Computed values

Compound, Space group, Theory, Formation energy [eV per atom]
CaLaRh2In4, #38, r²SCAN, -0.71
Y4Sb2PS, #10, r2SCAN+rVV10, -1.73
YNi3Cu2, #191, r²SCAN, -0.25
RhCuZnGa, #47, r²SCAN, -0.37
Au6AlGe2, #12, r²SCAN, 0.00
Y5Te2, #15, r2SCAN+rVV10, -0.82
C11H7ClFN3O, #9, r2SCAN+rVV10, -0.16
La2Fe7, #166, r²SCAN, 0.14
RbYCdCl6, #163, r2SCAN+rVV10, -2.20
Ra2CaReO6, Fm-3m, r²SCAN, -2.72
Zr2Ti4Au3N3, #15, r²SCAN, -1.24
Hf4GeSiC2, #187, r²SCAN, -0.87